Simulation summary

[RPBE//rev-vdW-DF2] surface reaction AlH(CH₃)F_ads → AlHF_ads + CH₃_ads on Al₃Ta(110), Al termination (remark: this method puts whole depositions too far uphill): reaction energy for separately adsorbed reactants and products = 0.75 eV